| Crystal | Space group | Functional | Result |
|---|---|---|---|
| Mo2Co | I4/mcm, #140 | EAM (force field) | elastic tensor component C44 131.9 GPa; VRH Poisson's ratio 0.284; v_L (polycrystal) 6.592 km/s; speed of sound (shear waves, polycrystal) 3.618 km/s; Debye temperature from elastic constants 494.5 K |
| Ni2AuPb | Fm-3m | BEEF-vdW | elastic tensor component C44 43.16 GPa; VRH Poisson's ratio 0.393 |
| AlHfTaO6 | P4_2nm, #102 | MACE-MPA-0+D3(BJ) (machine-learned potential) | elastic tensor component C44 115.6 GPa; VRH Poisson's ratio 0.280; v_L (polycrystal) 6.647 km/s; speed of sound (shear waves, polycrystal) 3.675 km/s; Debye temperature from elastic constants 546.4 K |
| BaLuF5 | P4/mmm | PET-MAD-S 1.6 (machine-learned potential) | elastic tensor component C44 45.57 GPa; VRH Poisson's ratio 0.275; v_L (polycrystal) 4.819 km/s; speed of sound (shear waves, polycrystal) 2.686 km/s; Debye temperature from elastic constants 371.9 K |
| ordered W0.75Mo0.25C | P-6m2, #187 | PET-OMat-S (machine-learned potential) | elastic tensor component C44 240.6 GPa; VRH Poisson's ratio 0.219; v_L (polycrystal) 7.193 km/s; speed of sound (shear waves, polycrystal) 4.316 km/s; Debye temperature from elastic constants 648.5 K |
| Mg4CuGa | I422 | PET-OMat-S (machine-learned potential) | elastic tensor component C44 27.35 GPa; VRH Poisson's ratio 0.338; v_L (polycrystal) 4.871 km/s; speed of sound (shear waves, polycrystal) 2.410 km/s; Debye temperature from elastic constants 300.6 K |
| ordered Hg0.25Cd0.75S0.5Te0.5 | P3m1, #156 | SG4 | elastic tensor component C44 10.97 GPa; VRH Poisson's ratio 0.373; v_L (polycrystal) 3.287 km/s; speed of sound (shear waves, polycrystal) 1.479 km/s; Debye temperature from elastic constants 160.9 K |
| ZnTlAsSe | R3m, #160 | PET-OMat-S (machine-learned potential) | elastic tensor component C44 18.03 GPa; VRH Poisson's ratio 0.299; v_L (polycrystal) 3.376 km/s; speed of sound (shear waves, polycrystal) 1.808 km/s; Debye temperature from elastic constants 197.8 K |